Computed values

At the r²SCAN level, interstitial H near the interface of orthorhombic HfO2(100) on amorphous SiO2 (6.4 Å into the amorphous SiO2 from interface 1, bonded to 1 O at charge +1, bonded to 1 Si at charge -1) (remark: one site in one model; shallow levels aren't counted; its depth differs with its charge) shows a most stable charge state for E$_F$ at the valence band maximum of orthorhombic HfO$_2$ of 1 e and a stable charge state (E$_F$ at CBM of orthorhombic HfO$_2$) of -1 e.
At the TASK level, an O vacancy close to the o-HfO$_2$(100)/a-Al$_2$O$_3$ heterointerface (3.9 Å deep in the a-Al$_2$O$_3$ layer measured from interface 2, bonded to 3 Al) (remark: one site in one model; shallow levels aren't counted; a nearby site is lower; a lower state of another sort isn't counted; includes a wider rearrangement of the stack; a lower structure may be missing) shows a most stable charge state for E$_F$ at the valence band maximum of orthorhombic HfO$_2$ of 2 e and a stable charge state (E$_F$ at CBM of orthorhombic HfO$_2$) of 0.00 e.